Compound & Symmetry & System & Theory & Remark & Electron affinity [eV] \\
\hline
K3InBr4(100) surface & I4/mmm & 9.8 Å thick layer & r2SCAN & - & 1.80 \\
CsRbPtC2 & P3m1 & (11-20) surface, 11.0 Å film & rev-vdW-DF2 & - & 1.65 \\
RbNaCdO2(001) surface & C2/c & 7.2 Å thick layer & LDA & - & 2.77 \\
ordered InP0.25As0.75(110) surface & Pmn2_1 & 8.3 Å thick layer & r2SCAN & - & 4.10 \\
B2S2O9 & C2 & sheet, 3 layers & HSE06+D3 & - & 1.55 \\
Ag2RuBr6 & R-3 & sheet, 1-layer-thick film & HISS & - & 5.87 \\
RbSnCl3(001) surface & P2_1/m & 7.8 Å thick layer & HSE06 & - & 1.52 \\
SrTe2(100) surface & I4/mcm & 3.5 Å thick layer & PBEsol+D3 & - & 3.71 \\
InTaO4(001) surface & C2/m & 6.6 Å thick layer & vdW-DF-cx & - & 5.99 \\
Ag2CdGeSe3Te & Cm & (010) surface, 16.8 Å film & HISS & - & 4.59 \\
KBiO2(100) surface & C2/c & 6.4 Å thick layer & LDA & - & 3.10 \\
SrZrO3 & C2/c & (110) surface, 11.1 Å film & HSE06 & - & 2.07 \\
SrCO3 & Ama2 & (110) surface, 8.0 Å film & HISS & - & 1.16 \\
PbO2(010) surface & Pnnm & 12.5 Å thick layer & rev-vdW-DF2 & - & 7.60 \\
ZnPS3 & - & sheet & LDA & - & 3.64 \\
Ag2HgGeS3Te(010) surface & Cm & 4.0 Å thick layer & mBEEF & - & 4.09 \\
InAlO3(11-20) surface & R3c & 5.1 Å thick layer & PBEsol+D3(BJ) & - & 4.72 \\
BeZnTe2(010) surface & Cm & 10.3 Å thick layer & SCAN+rVV10 & - & 3.41 \\
TiSn4S8Se2 & C2/m & sheet, 2 layers & HSE06+D3(BJ) & - & 5.61 \\
CaYO2Cl(010) surface & C2/m & 5.9 Å thick layer & PBEsol & - & 1.61 \\
TeSe2 & R-3m & sheet, 3 ML & TPSS & - & 5.20 \\
ordered CdS0.2Te0.8(010) surface & Cm & 9.0 Å thick layer & r2SCAN+D4 & - & 3.79 \\
imiterite (Ag2HgS2) & P21/c & (010) surface, 11.8 Å film & HSE12s & - & 4.34 \\
SiAsS & - & neutral As-on-S antisite in a sheet, 36-atom cell & HSE12s & doubtful & 4.72 \\